Computed values

We ran r2SCAN on a Sn dopant on an Al site (site 2 of 2) in InAlO3 (R3) (1 in 8) and found that its substitution energy is 5.52 eV. We ran r2SCAN on a Cl dopant on a Br site in YbOBr (P4/nmm) (1 in 8) (remark: doubtful: it includes the strain energy of another functional's geometry) and found that its substitution energy is -0.29 eV. We ran PET-OMat-S+D3(BJ) (machine-learned potential) on a Br dopant on a Ru site in C54 RuAl2 (1 in 8) and found that its substitution energy is 5.23 eV. When a Ga dopant on a Zn site in ZnInGeAs3 (Cm) (1 in 6) is calculated with r2SCAN, the substitution energy is 0.16 eV.